{"compound": "Cu4Sc3Ge4", "space_group": "Immm", "method": "DFT-r2SCAN", "superconducting transition temperature for μ* = 0.10 [K]": 0.00, "superconducting transition temperature for μ* = 0.16 [K]": 0.00}
{"compound": "Ni3B", "space_group": "Pnma", "method": "DFT-r2SCAN", "superconducting transition temperature for μ* = 0.10 [K]": 0.00, "superconducting transition temperature for μ* = 0.16 [K]": 0.00}
{"compound": "Ti3NiAl2O", "space_group": "Fd-3m", "method": "DFT-r2SCAN", "superconducting transition temperature for μ* = 0.10 [K]": 1.2, "superconducting transition temperature for μ* = 0.16 [K]": 0.17}
{"compound": "In3Au2RhY3", "space_group": "P-62m", "method": "PBEsol + spin-orbit coupling", "superconducting transition temperature for μ* = 0.10 [K]": 0.85, "superconducting transition temperature for μ* = 0.16 [K]": 0.22}
{"compound": "Zn2NiSc3", "space_group": "P4/mmm", "method": "DFT-r2SCAN", "superconducting transition temperature for μ* = 0.10 [K]": 1.2, "superconducting transition temperature for μ* = 0.16 [K]": 0.31}
{"compound": "PbPdLa", "space_group": "P-62m", "method": "DFT-r2SCAN", "superconducting transition temperature for μ* = 0.10 [K]": 0.00, "superconducting transition temperature for μ* = 0.16 [K]": 0.00}
{"compound": "TiHf2N", "space_group": "Immm", "method": "PBEsol + spin-orbit coupling", "superconducting transition temperature for μ* = 0.10 [K]": 0.27, "superconducting transition temperature for μ* = 0.16 [K]": 0.00}
{"compound": "Ta2Te", "space_group": "P4/nmm", "method": "PBEsol + spin-orbit coupling", "superconducting transition temperature for μ* = 0.10 [K]": 3.5, "superconducting transition temperature for μ* = 0.16 [K]": 1.6}
{"compound": "ZnPdSc", "space_group": "Cmcm", "method": "DFT-r2SCAN", "superconducting transition temperature for μ* = 0.10 [K]": 0.31, "superconducting transition temperature for μ* = 0.16 [K]": 0.00}
{"compound": "RuMg2Y2", "space_group": "I4/mmm", "method": "DFT-r2SCAN", "superconducting transition temperature for μ* = 0.10 [K]": 0.00, "superconducting transition temperature for μ* = 0.16 [K]": 0.00}
{"compound": "Ga2Ta3", "space_group": "P4/mbm", "method": "PBEsol + spin-orbit coupling", "superconducting transition temperature for μ* = 0.10 [K]": 0.00, "superconducting transition temperature for μ* = 0.16 [K]": 0.00}